First-principles data

Calculations on Ge on Al's site next to interstitial H in wurtzite AlN (P63mc) (charge +1, spin 1/2, about Cs symmetry, nucleus: Al with 4 N at 1.88 to 1.96 Å and 1 H at 1.99 Å, 1.99 Å from the atom with the most spin, mean of 2 alike) with HSE06 hybrid DFT (remark: this charge is never the stable one; the isotropic part lacks core polarization) yield a ²⁷Al isotropic hyperfine coupling constant of -13.4 MHz and an axial part b of the aluminum-27 hyperfine interaction (A∥ = A_iso + 2b) of 1.26 MHz.

With HSE06 hybrid DFT, we obtain for a H interstitial defect adjacent to La substituting for Al (H_i–La_Al) in sapphire (alumina) (charge 0, spin 1/2, about C1 symmetry, nucleus: Al with 6 O at 1.86 to 1.98 Å and 1 H at 1.90 Å, 1.9 Å from the atom with the most spin) (remark: this charge is never the stable one; the isotropic part lacks core polarization) a ²⁷Al isotropic hyperfine coupling constant of -29.3 MHz and an axial part b of the aluminum-27 hyperfine interaction (A∥ = A_iso + 2b) of 3.33 MHz.

With r2SCAN on HSE06 geometries, we obtain for N substituting for O adjacent to Al substituting for Zr (N_O–Al_Zr) in monoclinic zirconia (P21/c, No. 14) (charge +3, spin 1/2, on the O site with 3 Zr at a mean 2.09 Å, about C1 symmetry, nucleus: Al with 4 O at 1.81 to 1.89 Å and 1 N at 1.92 Å, part of the defect, 1.92 Å from the atom with the most spin) (remark: the isotropic part lacks core polarization) a ²⁷Al isotropic hyperfine coupling constant of 16.0 MHz and an axial part b of the aluminum-27 hyperfine interaction (A∥ = A_iso + 2b) of 3.71 MHz.

With r2SCAN on HSE06 geometries, we obtain for Mo substituting for In adjacent to Al substituting for In (Mo_In–Al_In) in c-indium oxide (charge +1, spin 1, on the In site with 6 O at a mean 2.18 Å and the In site with 6 O at a mean 2.19 Å, about C1 symmetry, nucleus: Al with 6 O at 1.94 to 2.15 Å, part of the defect, 3.3 Å from the atom with the most spin) (remark: the isotropic part lacks core polarization) a ²⁷Al isotropic hyperfine coupling constant of 13.4 MHz and an axial part b of the aluminum-27 hyperfine interaction (A∥ = A_iso + 2b) of 0.81 MHz.